According to detailed balance with unit sticking on rev-vdW-DF2, cyclo[CH2CH2CH2CH2CH2]* on Mo(110) (remark: this method missed its lab check on binding energies) has a common logarithm of the desorption rate coefficient k_des in s⁻¹ at 200 °C of 10.1, a common logarithm of the desorption rate coefficient k_des in s⁻¹ at 300 °C of 11.1 and a common logarithm of the desorption rate coefficient k_des in s⁻¹ at 400 °C of 11.7.